{"formula": "zinc-blende GaAs", "sg": "F-43m", "case": "Ga on As's site next to a vacancy of As, net spin 1 μB at charge -2 and 0 μB at charge -3, in a metastable form at charge -2", "xc": "HSE06", "remark": "one charge is never the lowest (negative U); the same atoms are lower as another defect; the carrier moves to other atoms on the way, and a lower barrier may exist; such barriers missed their lab check, and real ones can be far lower", "Marcus hole-capture barrier, q = -3 [eV]": 0.81}